r²SCAN-L predicts that MnGaGe (P4/nmm) (spin-paired calculation) has a theoretical VBM–CBM gap of 0.0 eV.
r²SCAN+SOC gives MoMnFeZn (F-43m) (cell parameters taken from MoMnFeAl) (remark: doubtful) a total magnetic moment per atom of 1.2 μB/atom.